Computed values

- AlN(0001) with 3/4 ML of F (1 ML = one per top-layer Al atom), surface F atom (bonded to 2 Al; 0.5 Å below the adsorbate-free surface's top heavy atom) beside reacted CF2 (split into C (on Al and N) and 2 × F (on Al)), coverage 1.00 per nm²: r2SCAN+rVV10 (remark: the slab has an unscreened polarization field; other products may be lower) shortest bond length F-Al 1.85 Å, longest bond length F-Al 1.96 Å